DFT results

| Compound | Functional | Remark | Result |
|---|---|---|---|
| PtSTe/GeS heterobilayer | r2SCAN+rVV10 with HSE06 band edges | this method failed a lab check: barrier for holes | valence-band edge of GeS above that of PtSTe -0.479 eV |
| Fm-3m Na2O(111) on R-3m Sb2Te3(0001) | r2SCAN+rVV10 | - | work per unit area to separate the interface into two free surfaces 0.326 J/m^2; shortest interatomic distance across the interface 3.08 angstrom; interface dipole -1.47 eV |
| Si(111)/InF₃(0001) | r2SCAN+rVV10 | - | shortest interatomic distance across the interface 1.61 angstrom |
| V₈N(100)/KNdTe₂(101̄1) | r2SCAN+rVV10 | - | shortest interatomic distance across the interface 2.68 angstrom; interface dipole 1.87 eV |